Calculated properties

| crystal | symmetry | system | functional | remark | result |
|---|---|---|---|---|---|
| Mg3CdPbO6 | R3m | - | PET-OMat-S (machine-learned potential) | without LO-TO splitting | highest zone-center phonon 598 cm-1 |
| SnGeS4 | P-42c | - | PBEsol | - | shear modulus (Hill average) 10.82 GPa; Young's modulus (Hill average) 28.37 GPa; elastic constant C11 40.30 GPa; elastic constant C12 7.42 GPa; elastic constant C13 27.03 GPa |
| TaNiSi2 | Cmcm | - | r2SCAN | - | density 9.011 g/cm³; mean distance to the nearest neighbour 2.309 Å; lattice constant a 3.457 Å; lattice constant b 16.86 Å; lattice constant c 3.741 Å; mean distance from the Ta site to its 14 nearest neighbours 2.911 Å |
| ReCo3 | P63/mmc | at the lattice parameters of ReIr3 | LDA+SOC | - | magnetic moment 0.44 μB/atom |
| TiRh4Zn2Ge | P4/mmm | -1% (001) biaxial strain | MGGAC | - | calculated band gap 0.00 eV |
| Au3Sn | Pmmn | - | HSE06 | - | formation energy -0.04 eV/atom |
| BaAuZn2Pb | I4mm | - | MACE-MPA-0 (machine-learned potential) | without LO-TO splitting | highest zone-center phonon 149 cm-1 |
| SrPbTe2 | P4/mmm | - | LDA | - | calculated smallest direct gap 1.061 eV |